DFT results

Fe1 La2 Mg1 O6 (C2/m, no. 12), at 2 gigapascals by MS-B86bl -> net spin moment 0.2 Bohr magnetons per atom
Cr1 P1 Pd1 (P-62m, no. 189), up-up-down spin configuration by rVV10 -> net spin moment 0.3 Bohr magnetons per atom